Calculated properties

Formula; Space group; Method; Remark; Total magnetic moment per atom [μ_B/atom]
MoFeBa2Se6; I4/m, No. 87; AM05; doubtful; 0.19